Simulation summary

compound	case	method	Zr-N distance (bond to the leaving group) [Å]	magnitude of the imaginary frequency [cm-1]
second transition state in the aqueous cleavage of the Zr-N bond of Zr(OH)3-NHZr(OH)3 (a cluster model of the oxidised surface of a nitride of Zr) by HF with H3O⁺	3 further explicit waters, etchant at 1 mol/L, its parts already together, a path on which the metal first binds the new group; at this point: Zr-N breaks and 2 H transfers	B3LYP-D4/C-PCM	3.012	153